Relaxed structures from a DFT study of Al on Zr's site near the interface of amorphous ZrO2 on amorphous Al2O3

They can include metastable forms and reference structures, such as a clean host or a free molecule. Learned potentials proposed many of the starting structures, and made any amorphous part.

A periodic cell (Al105O316Zr79, charge -1), relaxed in HSE06:
500
Lattice="11 11 0 -11 11 0 0 0 23.5601" pbc="T T T"
Al 3.267 7.139 0.101
Al 3.302 18.128 0.057
O 0.709 4.509 0.153
Zr 0.022 6.56 0.174
O 0.715 15.507 0.151
Zr 0.038 17.541 0.174
Zr 1.101 9.469 0.382
Zr 4.62 13.244 0.414
Zr -6.381 13.253 0.425
Zr 1.087 20.456 0.409
O -1.392 3.071 0.498
O -3.845 7.238 0.518
O 7.098 7.24 0.549
O -1.392 14.087 0.534
O 3.756 16.402 0.524
O 3.72 5.423 0.561
O -8.73 11.141 0.576
O 2.288 11.149 0.582
Zr -2.895 12.81 0.799
Zr 8.114 12.797 0.807
Zr -2.955 8.906 1.028
Zr -6.55 9.986 1.007
Zr 4.454 9.985 1.039
O -0.907 8.292 1.053
Zr 8.059 8.883 1.084
O -0.915 19.231 1.096
O 1.657 7.568 1.248
O 1.677 18.551 1.222
O -6.614 7.742 1.412
O 4.361 7.766 1.444
O 8.545 10.929 1.406
O -2.443 10.964 1.414
O -3.586 4.965 1.612
O -3.584 15.963 1.613
O 0.856 1.95 1.685
O -4.71 9.787 1.691
O 6.286 9.782 1.741
O 0.847 12.932 1.679
Zr -5.66 5.767 1.908
Zr 5.318 5.792 1.938
O -6.714 12.081 1.985
O 4.365 12.068 1.985
O 4.979 14.648 1.996
O -6.019 14.694 2
O -0.776 5.845 2.1
O -0.744 16.825 2.138
Zr -0.011 3.826 2.169
Zr -0.016 14.785 2.207
O 0.733 9.826 2.377
O 0.736 20.766 2.394
O -4.113 12.639 2.522
O 6.977 12.638 2.593
O -7.695 9.851 2.65
O 3.288 9.869 2.67
Zr -8.937 11.576 2.772
Zr 2.019 11.569 2.792
Zr -0.384 8.105 3.083
O 8.441 8.913 3.148
O -2.505 8.97 3.115
O 1.599 15.258 3.126
Zr -0.333 18.951 3.105
O 1.54 4.296 3.206
Zr 3.008 18.888 3.197
Zr 2.962 7.946 3.28
Zr -3.632 10.807 3.33
Zr -2.756 5.352 3.436
O 3.886 6.15 3.394
O -4.341 6.689 3.384
Zr 7.354 10.757 3.371
Zr -2.726 16.275 3.406
O 3.94 17.076 3.369
O -1.555 3.543 3.508
O -4.367 17.624 3.466
Zr -5.897 13.402 3.588
Zr 5.154 13.382 3.571
O -1.509 14.534 3.604
O 1.321 17.988 3.816
O 1.242 7.104 3.906
O -7.78 12.643 4.112
O 3.309 12.478 4.15
O 6.929 14.924 4.216
O 8.977 11.572 4.287
O -1.607 6.961 4.39
O -2.083 11.636 4.373
O -3.961 14.98 4.37
O -1.652 17.877 4.424
O -4.803 9.648 4.501
O -10.019 11.659 4.494
O 0.919 11.722 4.484
O 6.117 9.623 4.551
Zr 2.622 15.995 4.64
Zr 2.674 4.98 4.663
O 4.376 14.867 4.703
O -6.553 14.974 4.699
Zr -3.535 8.02 4.939
Zr 7.417 7.945 4.957
O -7.469 8.365 5.038
O -0.064 8.983 4.96
Zr 8.394 13.443 4.971
O -0.045 19.847 4.969
O 3.507 8.522 5.12
O 6.453 12.434 5.116
O -4.68 12.593 5.081
Zr -2.696 13.45 5.207
Zr 10.42 10.706 5.548
Zr -0.647 10.813 5.638
O -3.493 5.981 5.722
O 1.794 14.371 5.669
O 1.959 3.378 5.797
O 8.622 9.394 5.815
O -2.355 9.384 5.913
Zr -0.117 7.104 6.023
Zr -8.683 12.335 6.012
Zr 2.303 12.395 5.973
Zr 5.813 15.748 5.958
O -3.6 17.098 5.987
O -0.829 5.036 6.128
O -6.868 11.336 6.128
Zr -5.222 15.786 6.119
O -0.974 1.921 6.181
O 1.575 5.93 6.181
O 1.474 16.883 6.169
Zr -0.253 18.087 6.185
Zr -6.32 9.357 6.294
Zr 4.751 9.519 6.274
O -0.963 12.944 6.434
O -0.915 16.119 6.403
O 4.088 16.849 6.437
O 4.123 5.958 6.499
O 4.134 11.522 6.524
O 7.586 14.365 6.647
O -4.566 8.375 6.694
O 6.45 8.461 6.761
O -9.701 10.767 6.767
O 1.251 10.855 6.796
O -3.291 14.476 6.841
O -3.288 11.893 7.094
Zr 0.682 4.133 7.176
Zr -5.355 12.372 7.207
Zr 6.004 12.528 7.24
O -6.198 14.242 7.197
O 4.886 14.252 7.215
Zr 0.661 15.051 7.225
O 1.121 8.1 7.447
Zr -2.489 5.165 7.507
O 7.947 11.826 7.546
O 1.026 18.987 7.5
Zr 7.841 9.768 7.649
O 10.005 10.428 7.619
O -1.358 6.978 7.681
Zr -3.296 9.835 7.69
O -1.097 10.532 7.73
Zr -2.598 16.224 7.684
Zr 2.815 17.839 7.691
Zr 2.842 6.894 7.785
O -1.622 18.24 7.786
O 1.117 2.249 7.915
O -4.555 5.261 7.95
O -7.357 8.652 7.897
O 1.657 13.285 7.921
O 3.801 8.755 8.032
O -5.294 10.472 8.035
O 5.841 10.569 8.063
Zr -1.157 1.584 8.218
O -4.657 16.145 8.159
O -1.063 3.75 8.365
Zr 0.702 9.817 8.442
Zr -1.709 12.565 8.404
Zr 0.854 20.771 8.482
O 1.551 5.384 8.551
O -7.459 11.978 8.562
O -0.916 14.658 8.561
O 1.59 16.303 8.57
Zr 5.112 15.241 9.004
O -5.05 13.087 9.13
O -2.825 8.651 9.222
O 6.189 13.354 9.184
Zr -5.964 14.955 9.16
O 4.111 17.02 9.412
O 4.087 5.928 9.502
O 8.373 9.265 9.527
O -2.954 11.13 9.534
O 0.086 0.61 9.588
O -2.449 5.486 9.573
Zr 4.323 10.049 9.677
O 2.116 10.426 9.737
O -2.362 16.558 9.682
Zr -1.488 7.29 9.849
O -0.148 11.989 9.8
Zr -8.878 12.732 9.773
Zr 2.026 12.845 9.838
O 3.14 3.577 9.911
O -8.832 10.262 9.916
Zr -6.668 10.497 9.926
O 3.916 12.086 9.937
O 3.3 14.564 9.985
Zr -1.521 18.443 9.96
O -1.932 2.077 10.058
O 0.009 8.73 10.076
O -2.462 13.592 10.087
O 0.06 19.674 10.072
O 2.278 7.378 10.189
O 5.756 8.526 10.226
O -5.261 8.723 10.189
O 2.336 18.385 10.263
Zr 2.05 5.309 10.512
Zr 2.225 16.332 10.518
O 0.762 3.648 10.613
Zr -1.41 3.981 10.602
O 0.893 14.712 10.72
Zr -1.262 15.105 10.691
O 5.829 10.941 10.904
Zr -4.125 12.787 10.909
Zr 4.492 7.184 11.046
Zr -6.486 7.392 10.998
Zr -3.53 9.654 10.959
Zr 5.512 12.9 10.962
O -5.058 14.803 10.994
O 5.679 15.039 11.009
O -0.286 5.956 11.051
O -5.068 11.028 11.091
O -7.399 12.079 11.14
O -0.325 17.082 11.13
Zr 7.306 9.606 11.246
O 3.602 9.066 11.416
Zr -0.796 0.81 11.487
Zr 1.515 8.978 11.528
Al -0.797 11.786 11.479
O -2.378 7.901 11.566
O -7.338 9.118 11.567
O -2.559 18.834 11.632
Zr 1.572 19.94 11.585
O 1.254 1.418 11.781
O 1.799 12.53 11.842
O 8.25 11.303 11.943
O -2.535 11.549 11.985
O -2.728 4.447 12.124
O -4.755 6.623 12.095
Al -4.437 4.884 12.217
O 3.245 5.934 12.186
O 6.2 6.424 12.166
O 3.321 16.97 12.187
O -0.842 2.71 12.276
O -0.047 10.374 12.266
O -0.637 13.382 12.261
O -2.582 15.416 12.261
Al -4.349 15.689 12.293
O -0.036 21.073 12.33
Al 0.878 3.131 12.355
Al 0.958 14.127 12.422
Al -0.215 6.253 12.821
Al -8.19 12.146 12.755
O 6.399 13.081 12.829
O 1.106 7.482 12.926
O -4.333 13.172 12.942
Al -0.216 17.281 12.908
Al -3.374 7.434 13.023
O 1.169 18.412 13.039
O -3.871 9.185 13.051
Al -3.467 18.288 13.126
O 0.753 4.777 13.16
O 6.921 9.04 13.178
O 0.562 15.721 13.245
O -8.876 10.474 13.418
Al 2.434 12.199 13.436
O 2.276 2.865 13.467
O 2.062 10.318 13.474
Al 8.08 12.35 13.475
O -1.857 6.304 13.642
Al -2.775 12.299 13.646
O 2.287 14.039 13.65
O -6.724 11.674 13.727
O 4.141 11.697 13.71
O -1.878 17.354 13.74
Al 2.779 6.564 13.795
Al 2.804 17.623 13.799
O 9.808 11.739 13.852
O -4.38 4.653 13.98
Al 0.257 10.568 14.048
Al -2.595 4.561 14.099
O 3.593 8.136 14.136
Al -10.657 10.689 14.072
O -4.294 15.606 14.079
O -7.451 8.22 14.174
Al -2.502 15.553 14.19
Al 5.569 12.549 14.305
Al -5.335 12.557 14.263
O -2.391 2.818 14.425
Al 3.575 9.949 14.425
Al -7.363 10.053 14.39
O -1.338 11.464 14.464
O -2.203 13.808 14.498
O 6.963 11.47 14.645
O 4.425 16.91 14.635
O 4.412 5.809 14.659
Al -4.085 9.683 14.743
O -4.005 11.467 14.712
Al 1.55 4.057 14.788
O -4.184 7.399 14.832
Al 6.841 9.704 14.821
O 1.02 12.203 14.848
O 6.781 7.286 14.919
Al 1.528 15.132 14.9
O 0.84 1.208 15.092
Al -0.802 2.119 15.061
O 1.955 5.819 15.218
Al 4.939 7.478 15.179
Al -6.065 7.585 15.162
Al -0.705 13.134 15.208
Al -5.548 15.573 15.305
Al 5.419 15.635 15.253
O 1.994 16.842 15.252
O -0.169 3.83 15.425
O -5.766 9.501 15.373
O -0.023 9.527 15.398
O 5.165 9.514 15.41
O -0.18 20.656 15.415
O 5.206 13.832 15.491
O -5.717 13.766 15.554
O -0.127 14.848 15.573
O -2.701 9.209 15.771
O 8.218 9.191 15.805
O -2.574 5.183 15.925
O 3.084 10.838 15.922
O -7.834 10.872 15.921
Al -2.786 7.375 16.045
O -2.519 16.206 16.001
O 2.407 3.2 16.133
Al -2.778 18.316 16.076
Al -8.788 12.361 16.177
O 2.352 14.156 16.222
Al -1.562 10.53 16.346
Al 2.177 12.327 16.29
O -1.038 7.06 16.394
O -1.007 18.101 16.413
Al 9.327 10.423 16.529
O 9.601 12.226 16.476
Al -0.776 5.169 16.572
Al 0.041 8.42 16.736
Al -0.729 16.216 16.663
Al 0.067 19.475 16.703
O -6.691 7.344 16.822
O 4.366 7.359 16.837
O -0.993 12.345 16.752
Al 2.233 6.216 16.97
O 5.835 15.86 17.026
Al 2.31 17.28 16.995
O -5.113 15.868 17.053
Al -6.632 10.344 17.175
Al 4.36 10.325 17.162
Al -5.414 13.384 17.331
Al 5.492 13.447 17.274
O 1.637 18.939 17.346
O 1.63 7.878 17.357
O 5.269 11.777 17.404
Al -3.366 4.669 17.469
O 0.7 5.471 17.505
O -3.666 13.853 17.533
O 7.235 13.857 17.5
Al -3.334 15.663 17.523
O -3.661 7.146 17.612
O -5.611 11.708 17.622
O 0.753 16.527 17.564
O -2.92 11.076 17.675
Al 8.482 12.657 17.73
O -3.623 18.17 17.671
O -0.65 9.745 17.75
O 8.011 10.974 17.796
Al -2.339 12.714 17.789
O -0.656 20.716 17.823
Al 2.55 3.377 17.936
O -8.505 12.548 17.895
O 3.192 5.166 18.038
Al -5.395 7.62 17.964
Al 5.638 7.64 17.989
O 2.447 12.525 17.978
Al 2.522 14.384 18.001
O -1.431 4.363 18.084
O -5.455 9.337 18.12
O 3.194 16.169 18.076
O 5.558 9.37 18.172
O -1.385 15.401 18.161
O -8.026 10.086 18.363
O 2.979 10.06 18.372
Al 4.902 4.984 18.605
O -6.569 14.166 18.55
O 4.394 14.157 18.577
Al 4.903 15.97 18.621
Al -4.138 10.361 18.731
Al 2.13 8.648 18.872
Al 6.904 10.233 18.901
Al 2.136 19.678 18.881
O 1.168 3.541 19.111
Al 0.139 5.03 19.191
O -3.403 5.127 19.212
O 1.156 14.54 19.173
Al 0.161 16.053 19.243
O -1.91 2.055 19.303
O -5.701 6.581 19.323
O 5.304 6.592 19.339
O -3.384 16.129 19.256
Al -3.004 6.998 19.392
Al -0.339 10.379 19.377
Al -8.327 11.521 19.416
O -1.832 13.094 19.396
Al -0.316 21.392 19.428
Al 2.667 11.478 19.468
Al -2.988 17.966 19.46
O -1.28 6.863 19.632
O -3.36 8.924 19.578
Al -2.212 3.842 19.749
O 7.659 8.847 19.704
O -10.154 11.653 19.72
O -1.264 17.878 19.69
O 0.646 8.972 19.795
O 0.848 11.603 19.773
Al -2.185 14.87 19.819
O 0.681 20.003 19.85
O 1.108 6.225 20.153
O 3.02 7.923 20.179
O -4.308 11.444 20.241
O 1.133 17.255 20.173
O 3.049 18.933 20.16
O 6.678 11.419 20.269
Al 0.986 2.322 20.381
O -8.261 13.014 20.436
Al 0.981 13.281 20.406
O -5.684 15.45 20.436
O 5.328 15.44 20.443
O 2.739 12.986 20.48
Al -0.009 7.542 20.586
O -1.568 10.79 20.554
O 9.439 10.8 20.583
Al -7.041 14.228 20.565
Al 3.962 14.212 20.579
Al 0.018 18.563 20.62
O -0.756 4.214 20.715
O -7.276 10.647 20.733
Al -2.763 12.293 20.717
Al 8.235 12.284 20.707
O 3.734 10.615 20.754
O -0.751 15.275 20.784
Al 2.669 6.31 21.012
O 7.814 14.044 21.037
Al 2.706 17.312 21.001
Al -5.267 6.104 21.143
O -3.759 7.038 21.088
O -3.197 14.059 21.059
Al 5.697 6.091 21.166
O -3.756 17.965 21.169
O 2.962 4.529 21.348
Al -3.76 8.782 21.29
O 2.972 15.522 21.339
Al 7.234 8.696 21.411
Al -7.044 8.897 21.372
Al 3.951 8.863 21.395
Al -5.747 11.299 21.414
Al 5.254 11.277 21.442
O -5.96 13.238 21.582
O 5.053 13.229 21.596
O -5.351 9.401 21.664
O 5.648 9.365 21.695
Al -4.655 14.478 21.838
Al 6.364 14.478 21.834
O -6.675 6.955 21.916
O 4.302 6.957 21.933
O 0.44 2.407 22.095
O 0.426 13.402 22.111
O 0.041 8.043 22.295
Al -1.498 10.636 22.301
Al 9.482 10.634 22.336
O 0.056 19.055 22.33
Al -0.67 3.849 22.545
O -4.572 5.099 22.545
O -2.556 12.024 22.483
O 8.409 12.011 22.485
O -2.64 9.313 22.566
O 8.38 9.282 22.612
Al -0.667 14.854 22.58
O -4.638 16.084 22.584
O 1.95 17.341 22.649
O 1.93 6.349 22.662
O -1.59 5.485 22.944
O -7.875 8.932 23.04
O -1.611 16.499 22.991
Al 2.475 4.552 23.12
O 3.105 8.931 23.054
O 0.028 10.937 23.077
Al 2.478 15.547 23.108
O 0.008 21.945 23.105
O 5.061 11.35 23.218
O -5.954 11.37 23.205
O 2.749 2.78 23.443
O 2.747 13.774 23.441
Al 1.237 1.536 23.51
Al 1.252 12.54 23.509
O -4.451 13.712 23.49
O 6.559 13.719 23.504
Al -3.286 16.693 23.547
Al -3.247 5.677 23.554
